First-principles data

Q: What does r²SCAN give for Ti3IrAl2C (space group Fd-3m)?
A: The G-modulus is 116 GPa, the tensile modulus is 289 GPa, the Poisson's ratio (μ) is 0.25, the theoretical density is 6.90 g/cc, the hydrostatic bulk modulus is 190 GPa and the universal anisotropy index A^U is 0.00.

Task: estimate the r²SCAN result for melilite-type Be2Dy2GeO7.
Answer: O 2p orbital occupancy per atom 5.0 and DOS-weighted average of E − E_VBM over occupied O 2p states -2.09 eV

Task: estimate the r²SCAN result for As2Ca2Pd3 (space group C2/m).
Answer: Pd–As nearest-neighbor distance 2.54 Å and Ca–As nearest-neighbor distance 2.96 Å

Q: What does r2SCAN+U give for Li6CrBr8 (space group I4/mmm)?
A: The energy above the convex hull is 12 meV atom⁻¹ and the theoretical density is 3.68 g/cc.

Task: estimate the r2SCAN+U result for Cu2O10P2Pu (space group C2/m).
Answer: Cu 3d orbital occupancy per atom 9.2, DOS-weighted average of E − E_VBM over occupied Cu 3d states -3.50 eV, Pu 6d orbital occupancy per atom 1.5, DOS-weighted average of E − E_VBM over occupied Pu 6d states -3.86 eV, Pu 5f orbital occupancy per atom 4.8 and DOS-weighted average of E − E_VBM over occupied Pu 5f states -1.51 eV

Q: What does r²SCAN give for CoFe3Ni6 (space group P21/m)?
A: The formation energy is -0.1 eV/atom.

Task: estimate the r²SCAN result for Hf2MoPt (space group Fm-3m).
Answer: ħω_p 3.25 eV, rms band velocity at the Fermi level 4.66 ×10⁵ m/s and ρλ 22.8 ×10⁻¹⁶ Ω m²

Task: estimate the r2SCAN+rVV10 result for Bi2NaRb2Sc (space group Ibam).
Answer: energy above the convex hull 0.0 meV atom⁻¹, E_coh per atom 2.72 eV/atom, theoretical density 4.79 g/cc and SOC-corrected formation energy -0.686 eV/atom

Q: What does r²SCAN give for La2NiPtZn4 (space group Amm2)?
A: The calculated Eg (with SOC) is 0.00 eV.

Task: estimate the r²SCAN result for HfIn (space group P4/mmm).
Answer: real relative permittivity (n² − k²) at 633 nm 4.5 and imaginary dielectric function ε2(633 nm) 18

Task: estimate the r²SCAN result for Ca2Ge4InPd3 (space group P-4m2).
Answer: Ca 3d projected DOS at the Fermi level (states/eV per Ca atom) 0.29, Pd 4d projected DOS at the Fermi level (states/eV per Pd atom) 0.30, In 5s projected DOS at the Fermi level (states/eV per In atom) 0.027, In 5p projected DOS at the Fermi level (states/eV per In atom) 0.17, Ge 4s projected DOS at the Fermi level (states/eV per Ge atom) 0.077 and Ge 4p projected DOS at the Fermi level (states/eV per Ge atom) 0.51

Task: estimate the r2SCAN+rVV10 result for AlGeS (space group R-3m).
Answer: hole effective mass in the ab plane 0.26 m_e